Simulation summary

With DFT-PBEsol, we obtain for Mn substituting for Y in fergusonite YNbO4 (space group C2/c) (1 in 4) a substitution energy of 7.11 eV. Calculations on a substitutional hafnium impurity at the lanthanum site ($\mathrm{Hf_{La}}$) in LaZnAl$_2$Si (space group I4mm) (on 1 of 9 sublattice sites) with optB88-vdW (remark: doubtful: it includes the strain energy of another functional's geometry) yield a substitution energy of 2.67 eV.